DFT results

## BaAgSi3 in No. 107
r2SCAN meta-GGA results
resistivity at 300 K: 21.6 μΩ cm